First-principles data

## bixbyite In2O3(111) ALD starting surface with 3.4 bridging hydroxyls (OH) per nm², reaction O-InMe2* + O3 → O-InMe(OOOMe)* (oxidant's insertion; following O-H* + InMe3 → O-InMe2* + CH4; the grafted In is bonded to one O and one OH of the surface), lateral cell area of 1.78 nm²
transition-state theory on r²SCAN+rVV10 results
remark: not checked against measurements; a barrierless path may exist; one determinant describes ozone poorly; the saddle may be that of another motion; the surface has already gained unpaired spins
log10 of the rate coefficient in s⁻¹ for crossing the barrier out of the adsorbed state at 100 °C: 10.3
log10 of the rate coefficient in s⁻¹ for crossing the barrier out of the adsorbed state at 200 °C: 10.8
log10 of the rate coefficient in s⁻¹ for crossing the barrier out of the adsorbed state at 300 °C: 11.1
log10 of the rate coefficient in s⁻¹ for crossing the barrier out of the adsorbed state at 400 °C: 11.3